Simulation summary

| Crystal | Space group | System | Theory | Result |
|---|---|---|---|---|
| AgMg₂BO₄ | I4̄2m | - | TASK | mean electron effective mass 0.40 electron masses |
| Mo₃WSSe₇ | Pm | - | r2SCAN+rVV10 | volume 20 Å³ per atom |
| ZnCdSn₃O₈ | Cm | - | AM05 | theoretical band gap 1.3 eV |
| RuIrGa2 | P4/mmm | - | hybrid DFT (HSE06) | theoretical band gap 0.0 eV |
| SnSi₃ | Pmmn | (010)-plane biaxial strain: -1.5% | DFT (r2SCAN) | volume 23 Å³ per atom |
| Zr₂AuAg | Cmmm | - | DFT (r2SCAN) | formation energy -0.3 eV per atom |
| MgV₂O₆ | C2/m | (010)-plane biaxial strain: -0.8% | DFT (PBEsol) | lowest optical phonon at the zone centre (negative if imaginary) 96.99 cm⁻¹ |
| MgYPt₂ | Fm3̄m | - | DFT (LDA) | density of states within about 0.2 eV of the Fermi level 0.476 states/eV per atom; mean Fermi velocity 7.672 10⁵ m/s; shear modulus (Hill average) 22.61 GPa; Young's modulus (Hill average) 64.16 GPa; elastic constant C11 145.8 GPa; elastic constant C12 124.2 GPa |